Calculated properties

When Mo_{i} in monoclinic HfO2 (charge +1, spin 1/2, about C1 symmetry, nucleus: Hf with 7 O at 2.10 to 2.26 Å, 2.85 Å from the atom with the most spin) is calculated with DD-PBE0 on HSE06 geometries (remark: hardly checked against measurements for such a metal; the isotropic part lacks core polarization), the isotropic ¹⁷⁷Hf hyperfine coupling a is -4.62 MHz and the axial ¹⁷⁷Hf hyperfine coupling b (A∥ = a + 2b) is 0.26 MHz.